{"compound": "InGaZnO4 quenched into the amorphous state at 270 K ps⁻¹", "system": "O atom (neighbours Ga at 1.86 Å (which has 5 O), Ga at 1.87 Å (3 O), Zn at 1.95 Å (5 O); 3.23 Å from the defect) at an O vacancy (charge 0; the missing O was bonded to 1 In, 2 Ga and 1 Zn; nearest metals Ga at 1.5 Å, Zn at 1.7 Å, Ga at 2.4 Å, In at 2.5 Å and In at 3.5 Å)", "method": "r2SCAN ΔSCF", "remark": "not checked against measurements; a learned potential made the glass", "core-electron binding energy shift ΔCEBE of O 1s from the O mean in the defect-free film [eV]": 0.05}